{"formula": "BrClPb", "case": "atomically thin sheet", "xc": "DFT-r2SCAN", "remark": "doubtful: it includes the strain energy of another functional's geometry", "ΔE_mix vs. isostructural 2D PbBr2 and 2D PbCl2 [meV per atom]": 0.494}
{"formula": "Pb3BrCl5", "case": "sheet", "xc": "DFT-HSE06", "remark": "doubtful: it includes the strain energy of another functional's geometry", "ΔE_mix vs. isostructural 2D PbBr2 and 2D PbCl2 [meV per atom]": 0.319}